Computed values

- Cs2GeClBr3 (Immm), -1% biaxial strain in the (001) plane: HSE06 conduction-band effective mass 0.19 m₀
- C13H11Br2N2Sb (Cm), -1% biaxial strain in the (001) plane: LDA (remark: doubtful: the cell may not be fully relaxed) conduction-band effective mass 3.56 m₀
- Cu2CdSiSe2Te2 (C2), -1% uniaxial strain along [001]: r²SCAN average volume per atom 25.1 A^3/atom
- Zr3TiC2Sn2 (P3m1), +3.6% uniaxial strain along [11-20], other dimensions held: optB86b-vdW calculated bandgap 0.00 eV